Computed values

r²SCAN run on amorphous InGaZnO4 (cooled at 270 K/ps), Zn atom (bonded to 6 O; to 4 O without the defect; 3.46 Å from the defect) at an O vacancy (charge +2; the missing O was bonded to 1 In, 1 Ga and 2 Zn; nearest metals Ga at 2.2 Å, In at 2.4 Å, Zn at 2.7 Å, Zn at 2.9 Å and Ga at 3.3 Å) (remark: not checked against measurements; a learned potential made the glass; without the cell's charged background, about 0.2 eV higher per unit of positive charge; with the core hole its sign may differ) finished: initial-state Zn 1s core-level binding energy shift relative to the Zn average in the defect-free film = -0.21 eV, initial-state chemical shift of the Zn 1s XPS binding energy from the same atom's defect-free value = -0.21 eV
RPBE//rev-vdW-DF2 run on reaction Ru(EtCp)(dmpd)* + H* → Ru(EtCp)* + Hdmpd* on Ru(0001), Hdmpd: 2,4-dimethyl-1,3-pentadiene, dmpd: 2,4-dimethylpentadienyl (remark: an adsorbed state has a lower form, perhaps behind a barrier; the path may rise further; only an estimate, as no saddle converged) finished: transition-state energy relative to the separately adsorbed reactants = 1.49 eV
r²SCAN run on amorphous In-Ga-Zn oxide (In:Ga:Zn = 10:1:1), In atom (with a share of the trapped electrons; neighbours O at 2.16, 2.24, 2.26 and 2.28 Å; nearest metal In at 2.76 Å; 5.26 Å from the defect) at interstitial H (charge -1; as a hydroxyl; nearest metals Zn at 2.5 Å, In at 2.6 Å, In at 2.6 Å, In at 3.0 Å and In at 3.3 Å) (remark: such values missed their lab check, which had only other elements; a learned potential made the glass; it may ionize in a larger cell; metals trap two of the electrons, and in HSE06 such forms are almost never as stable as charge +1; the sign means little, as η is near 1) finished: ¹¹⁵In NQCC (C_Q) = -302 MHz, η (EFG) = 0.92
r2SCAN + harmonic transition-state theory run on ordinary Ge–Ge bond in the vicinity of the interface of nitrided GeO2 with (001) germanium, 1.1 Å into the Ge from interface 2, total charge 0, reaction: Ge-Ge + H2 → Ge-H + H-Ge (remark: one path at one site in one model; only H's modes are counted; no tunnelling; not checked against measurements) finished: KIE (kH/kD) of the forward reaction at 125 °C = 2.9, KIE (kH/kD) of the forward reaction at 400 °C = 2.4, kinetic isotope effect on the reverse rate constant, kH/kD, at 125 °C = 2.4, kinetic isotope effect on the reverse rate constant, kH/kD, at 400 °C = 1.9
a collision-limit estimate on PBE0-D3(BJ) run on gas-phase reaction MnCp(CO)3 → MnCp(CO)2 + CO (remark: not checked against measurements; a ground state's spin is unsure) finished: maximum possible log10 k∞ at 200 °C, k∞ in s⁻¹ = -3.4, maximum possible log10 k∞ at 300 °C, k∞ in s⁻¹ = 0.5, maximum possible log10 k∞ at 400 °C, k∞ in s⁻¹ = 3.2
rev-vdW-DF2//r2SCAN+rVV10 run on Si0.5Ge0.5(100)-(2×1), with one H on each dimer atom, etch step (*Si)Si(OH)3 + H2O(g) → *SiH + Si(OH)4(g) (H2O breaking the last Si-Si back bond; once the site has reacted with 2 H2O), at the Si that starts bonded to O at 1.63, O at 1.64, O at 1.65 and Si at 2.36 Å, whose 2.36 Å bond breaks, 1.22 nm² cell (remark: not checked against measurements; may include the relief of strain in an etched pit; one random arrangement of the alloy) finished: reaction energy ΔEr (free reactants → free products) = -0.98 eV, relative energy of the adsorbed product state (separated reactants = 0) = -1.41 eV, E_des of the gaseous product = 0.42 eV
scalar-relativistic CCSD(T) run on two-atom system of uncharged He and Tc in free space, lowest electronic state found, relative to the separate atoms (remark: not checked against measurements) finished: interatomic potential energy U(r) at r = 0.7 Å = 70.36 eV, interatomic potential energy U(r) at r = 0.8 Å = 43.52 eV, interatomic potential energy U(r) at r = 0.9 Å = 27.46 eV, interatomic potential energy U(r) at r = 1 Å = 17.45 eV, interatomic potential energy U(r) at r = 1.1 Å = 11.16 eV, interatomic potential energy U(r) at r = 1.2 Å = 7.235 eV
rev-vdW-DF2 run on the reaction CH3NCH2* → CH3NCH* + H* on Si-terminated IrSi(011) (axes b < a < c) (remark: not checked against measurements) finished: reaction energy with each species adsorbed separately = -0.29 eV
rev-vdW-DF2//r2SCAN+rVV10 run on α-cristobalite SiO2(101) terminated by 4.9 non-geminal single silanol groups per nm², reaction O-AlMe2* + H2O + H2O → O-AlMe(OH)* + CH4 + H2O (co-reactant's ligand exchange; following O-H* + AlMe3 → O-AlMe2* + CH4; the grafted Al is bonded to one O and one OH of the surface), 1.63 nm² cell (remark: r2SCAN+rVV10 missed its lab check on barriers) finished: apparent activation energy (TS relative to the separated reactants) = -0.82 eV, reverse activation energy from the adsorbed products = 1.28 eV, overall activation energy, largest rise from any state to a later one, with desorption included = 0.57 eV
r2SCAN+rVV10 run on polar orthorhombic (space group No. 29) HfO2 co-substituted with Al (12.5% of cation sites) and Ce (6.25% of cation sites) plus compensating O-site vacancies (3.12% of O sites), stress-free, one quasi-random Hf26Al4Ce2O62 cell, uniform polarization reversal with oxygen crossing the cation planes, through Pbcm finished: mean distance moved by the anions relative to the cations = 0.838 angstrom, path-averaged Z* per anion = -2.05 e
PBEsol run on Ge-alloyed polar Pca2₁ Hf0.5Zr0.5O2 with Ge on 6.25% of cation sites, (001) film at +2% biaxial strain, one quasi-random Hf15Zr15Ge2O64 cell, single domain, axis 1 the long one and 3 along the polarization as counted from fluorite (remark: not checked against measurements) finished: piezoelectric stress constant e33 = -2.32 C/m2, piezoelectric stress constant e31 = -3.42 C/m2, piezoelectric stress constant e32 = -1.92 C/m2, piezoelectric stress constant e15 = -0.70 C/m2, piezoelectric stress constant e24 = 0.62 C/m2
harmonic transition-state theory on optB88-vdW//rev-vdW-DF2 run on reaction (Cp)* → CHCHCHCHCH* on Si-terminated hexagonal MoSi2(10-11) (remark: the same calculation in rev-vdW-DF2 missed its lab check on barriers) finished: log10 of the forward rate constant in s⁻¹ at 200 °C = 1.2, log10 of the forward rate constant in s⁻¹ at 300 °C = 3.1, log10 of the forward rate constant in s⁻¹ at 400 °C = 4.4, common logarithm of the rate constant of the back reaction in s⁻¹ at 300 °C = -1.4
r2SCAN+rVV10 run on isolated Ti atom on suspended pristine graphene (remark: not checked against measurements; assumes that the spin changes freely) finished: through-sheet diffusion barrier from where the atom lands = 6.72 eV
HSE06-D3(BJ)//r2SCAN+rVV10 run on β-Si3N4(0001) terminated with 6.0 NH2/nm² and 6.0 NH/nm², etch step (*N)2(*NH)Si(NH2) + HBr(g) → (*N)2(*NH)SiBr + NH3(g) (HBr replacing NH2), 1.50 nm² cell (remark: not checked against measurements) finished: reaction energy ΔE = E(separated products) − E(separated reactants) = -0.50 eV, reaction energy with products still adsorbed, relative to the separated reactants = -0.78 eV, energy change on desorption of the gaseous product = 0.27 eV
optB88-vdW//rev-vdW-DF2 run on SiH3 on (CH3)3CN/Mo(110) at a precoverage of 2.9 (CH3)3CN/nm², 1.75 nm² cell (remark: the same calculation in rev-vdW-DF2 missed its lab check on clean surfaces; an adsorbed state may be short-lived; the clean surface's cell may differ in width) finished: change in E_ads with respect to the pristine surface (positive = less strongly bound) = 0.18 eV
HSE06 on r2SCAN geometries run on amorphous In-Ga-Zn oxide (In:Ga:Zn = 2:1:1), Ga atom (bonded to 4 O; 3.72 Å from the defect) at interstitial H (charge -1; as H on metal; nearest metals Zn at 1.7 Å, Zn at 1.7 Å, In at 2.5 Å, Ga at 3.0 Å and Zn at 3.2 Å) (remark: such values missed their lab check; a learned potential made the glass; usually not the lowest form at this charge) finished: ⁷¹Ga QCC (C_Q) = -13.9 MHz